DFT results

Sn<sub>3</sub>SiS<sub>4</sub>Se<sub>4</sub> (P1); GGA-PBEsol; mixing enthalpy with respect to P1 SiSSe and P1 SnSSe: -16.97 meV atom⁻¹